Simulation summary

tetragonal Ag1 Al1 Cr1 Ta1 V1 W1 [P4mm] by r2SCAN meta-GGA -> ρ$_{calc}$ 10.61 g/cm3, decomposition energy (negative if stable) 51 meV atom⁻¹, cohesive energy (E$_{coh}$) 5.20 eV atom⁻¹, density of states at the Fermi energy 0.30 per eV per atom
Cu2PSe4F [Fmm2] by r²SCAN+rVV10 -> magnetic moment per atom 0.00 μB/atom
cubic Co1 Pd1 Zn2 [Fm$\bar{3}$m] by DFT (PBEsol) -> bulk elastic modulus 177 GPa
TlSe-type thallium indium diselenide by r²SCAN+rVV10 -> ρ$_{calc}$ 7.11 g/cm3, decomposition energy (negative if stable) -41 meV atom⁻¹, cohesive energy (E$_{coh}$) 3.27 eV atom⁻¹ [experimental value: density 7.18 g/cm³ (tetragonal, single crystal, 293 K)]
hexagonal Cr6 Sb1 Se5 [P$\bar{6}$2m] by r²SCAN+rVV10 -> maximum local magnetic moment 3.60 Bohr magnetons, magnetization 1.15 T, magnitude of the spin polarization at the Fermi level 100 %, ferromagnetic stabilization energy relative to the lowest competing magnetic order 46 meV per magnetic atom
monoclinic Cr3 Si1 Sr1 [P2$_1$/m] by r2SCAN meta-GGA -> magnetic moment per atom 0.01 μB/atom
trigonal Be1 Mn1 O2 [P3$_1$21] by r²SCAN+U -> maximum local magnetic moment 4.17 Bohr magnetons, magnetization 0.00 T, ferromagnetic stabilization energy relative to the lowest competing magnetic order -37 meV per magnetic atom
orthorhombic Fe1 Pd1 W2 [Pmm2] by r2SCAN meta-GGA -> ΔE$_f$ 0.27 eV atom⁻¹